formula; symmetry; method; result
LiCaCeCl6; P-31c; r2SCAN+U; "density of states effective mass for electrons 24 m₀; 300 K effective density of conduction-band states NC 2.9e+21 cm⁻³; spacing of the two lowest conduction bands in the spin channel of the CBM 0.00 eV; energy separation to the opposite-spin conduction band minimum 0.85 eV; hole density-of-states effective mass 29 m₀; effective density of states in the valence band at room temperature 4e+21 cm⁻³"
C9H9ClN4O; P-1; r2SCAN+rVV10; "density of states effective mass for electrons 4.1 m₀; 300 K effective density of conduction-band states NC 2.1e+20 cm⁻³; energy of the next conduction band above the lowest one 0.12 eV; mh 9.1 m₀; hole density-of-states effective mass 13 m₀; effective density of states in the valence band at room temperature 1.2e+21 cm⁻³"
Ba2HfTiO6; P4mm; r2SCAN; "density of states effective mass for electrons 1.1 m₀; 300 K effective density of conduction-band states NC 3e+19 cm⁻³; energy of the next conduction band above the lowest one 0.26 eV; mh 1.7 m₀; hole density-of-states effective mass 3.3 m₀; effective density of states in the valence band at room temperature 1.5e+20 cm⁻³"
La4AsN2Te2; C2/m; r2SCAN+rVV10; "density of states effective mass for electrons 5.9 m₀; 300 K effective density of conduction-band states NC 3.6e+20 cm⁻³; spacing of the two lowest conduction bands in the spin channel of the CBM 0.68 eV; mh 4.2 m₀; hole density-of-states effective mass 6.4 m₀; effective density of states in the valence band at room temperature 4.1e+20 cm⁻³"
KZrF5; P-1; r2SCAN; "density of states effective mass for electrons 12 m₀; 300 K effective density of conduction-band states NC 1.1e+21 cm⁻³; energy of the next conduction band above the lowest one 0.02 eV; mh 44 m₀; hole density-of-states effective mass 20 m₀; effective density of states in the valence band at room temperature 2.2e+21 cm⁻³"
Cu3TaTe2S2; Cmm2; r2SCAN; "density of states effective mass for electrons 1.3 m₀; 300 K effective density of conduction-band states NC 3.7e+19 cm⁻³; energy of the next conduction band above the lowest one 0.42 eV; mh 0.58 m₀; hole density-of-states effective mass 0.63 m₀; effective density of states in the valence band at room temperature 1.2e+19 cm⁻³"
La2AlN3; C2/c; r2SCAN; "density of states effective mass for electrons 1.8 m₀; 300 K effective density of conduction-band states NC 6e+19 cm⁻³; energy of the next conduction band above the lowest one 0.00 eV; mh 1.3 m₀; hole density-of-states effective mass 3.0 m₀; effective density of states in the valence band at room temperature 1.3e+20 cm⁻³"
KAlP2S6; Fdd2; r2SCAN+rVV10; "density of states effective mass for electrons 0.82 m₀; 300 K effective density of conduction-band states NC 1.8e+19 cm⁻³; energy of the next conduction band above the lowest one 0.66 eV; mh 2.9 m₀; hole density-of-states effective mass 6.9 m₀; effective density of states in the valence band at room temperature 4.6e+20 cm⁻³"
BaZnMnF6; P312; r2SCAN+U; "density of states effective mass for electrons 0.34 m₀; 300 K effective density of conduction-band states NC 4.9e+18 cm⁻³; spacing of the two lowest conduction bands in the spin channel of the CBM 2.64 eV; energy separation to the opposite-spin conduction band minimum 0.28 eV; mh 34 m₀; hole density-of-states effective mass 16 m₀"
NaBeZnAs2; C2/m; r2SCAN; "density of states effective mass for electrons 1.0 m₀; 300 K effective density of conduction-band states NC 2.6e+19 cm⁻³; energy of the next conduction band above the lowest one 0.98 eV; mh 0.24 m₀; hole density-of-states effective mass 0.57 m₀; effective density of states in the valence band at room temperature 1.1e+19 cm⁻³"
Cs3PmAc2Se6; C2/m; r2SCAN+rVV10; "density of states effective mass for electrons 1.2 m₀; 300 K effective density of conduction-band states NC 3.2e+19 cm⁻³; energy of the next conduction band above the lowest one 0.36 eV; mh 1.2 m₀; hole density-of-states effective mass 2.3 m₀; effective density of states in the valence band at room temperature 8.5e+19 cm⁻³"
C12H6N18ORb2; C2/c; r2SCAN+rVV10; "density of states effective mass for electrons 13 m₀; 300 K effective density of conduction-band states NC 1.2e+21 cm⁻³; energy of the next conduction band above the lowest one 0.00 eV; mh 25 m₀; hole density-of-states effective mass 11 m₀; effective density of states in the valence band at room temperature 9.4e+20 cm⁻³"
Ho5ErN6; C2/m; r2SCAN; "density of states effective mass for electrons 0.56 m₀; 300 K effective density of conduction-band states NC 1.1e+19 cm⁻³; energy of the next conduction band above the lowest one 1.59 eV; mh 0.46 m₀; hole density-of-states effective mass 1.2 m₀; effective density of states in the valence band at room temperature 3.1e+19 cm⁻³"
CdZnSe2; Pmn21; r2SCAN+rVV10; "density of states effective mass for electrons 0.11 m₀; 300 K effective density of conduction-band states NC 9.8e+17 cm⁻³; energy of the next conduction band above the lowest one 1.09 eV; mh 0.65 m₀; hole density-of-states effective mass 0.92 m₀; effective density of states in the valence band at room temperature 2.2e+19 cm⁻³"
yttrium pentaphosphate; P1; r2SCAN; "density of states effective mass for electrons 0.55 m₀; 300 K effective density of conduction-band states NC 1e+19 cm⁻³; energy of the next conduction band above the lowest one 0.55 eV; mh 30 m₀; hole density-of-states effective mass 13 m₀; effective density of states in the valence band at room temperature 1.1e+21 cm⁻³"
C28H22N4; P-1; r2SCAN+rVV10; "density of states effective mass for electrons 1.9 m₀; 300 K effective density of conduction-band states NC 6.4e+19 cm⁻³; energy of the next conduction band above the lowest one 0.46 eV; mh 4.8 m₀; hole density-of-states effective mass 5.6 m₀; effective density of states in the valence band at room temperature 3.3e+20 cm⁻³"
BaBiAlO4; P2_1/m; r2SCAN; "density of states effective mass for electrons 2.3 m₀; 300 K effective density of conduction-band states NC 8.6e+19 cm⁻³; energy of the next conduction band above the lowest one 0.05 eV; mh 9.7 m₀; hole density-of-states effective mass 16 m₀; effective density of states in the valence band at room temperature 1.6e+21 cm⁻³"
NaSrLaF6; P3; r2SCAN; "density of states effective mass for electrons 32 m₀; 300 K effective density of conduction-band states NC 4.6e+21 cm⁻³; energy of the next conduction band above the lowest one 0.09 eV; mh 6.8 m₀; hole density-of-states effective mass 11 m₀; effective density of states in the valence band at room temperature 8.8e+20 cm⁻³"
AgGaGeSe4; I-4; r2SCAN+rVV10; "density of states effective mass for electrons 0.23 m₀; 300 K effective density of conduction-band states NC 2.8e+18 cm⁻³; energy of the next conduction band above the lowest one 1.18 eV; mh 1.5 m₀; hole density-of-states effective mass 6.3 m₀; effective density of states in the valence band at room temperature 4e+20 cm⁻³"
Ba2HfSnO6; Fm-3m; r2SCAN; "density of states effective mass for electrons 0.39 m₀; 300 K effective density of conduction-band states NC 6.2e+18 cm⁻³; energy of the next conduction band above the lowest one 0.53 eV; mh 2.0 m₀; hole density-of-states effective mass 6.7 m₀; effective density of states in the valence band at room temperature 4.4e+20 cm⁻³"
TlBiTeSe; R3m; r2SCAN+rVV10; "density of states effective mass for electrons 0.14 m₀; 300 K effective density of conduction-band states NC 1.3e+18 cm⁻³; energy of the next conduction band above the lowest one 0.86 eV; mh 0.19 m₀; hole density-of-states effective mass 0.17 m₀; effective density of states in the valence band at room temperature 1.8e+18 cm⁻³"
Rb2AgPuCl6; I4/m; r2SCAN+rVV10; "density of states effective mass for electrons 7.6 m₀; 300 K effective density of conduction-band states NC 5.2e+20 cm⁻³; spacing of the two lowest conduction bands in the spin channel of the CBM 0.00 eV; energy separation to the opposite-spin conduction band minimum 1.60 eV; hole density-of-states effective mass 25 m₀; effective density of states in the valence band at room temperature 3.2e+21 cm⁻³"
Tl2CaF8; C2/m; r2SCAN; "density of states effective mass for electrons 0.62 m₀; 300 K effective density of conduction-band states NC 1.2e+19 cm⁻³; energy of the next conduction band above the lowest one 2.36 eV; mh 5.9 m₀; hole density-of-states effective mass 15 m₀; effective density of states in the valence band at room temperature 1.5e+21 cm⁻³"
Rb2USi4O12; P-1; r2SCAN; "density of states effective mass for electrons 36 m₀; 300 K effective density of conduction-band states NC 5.4e+21 cm⁻³; energy of the next conduction band above the lowest one 0.00 eV; hole density-of-states effective mass 21 m₀; effective density of states in the valence band at room temperature 2.4e+21 cm⁻³; ΔE(VB1–VB2) 0.00 eV"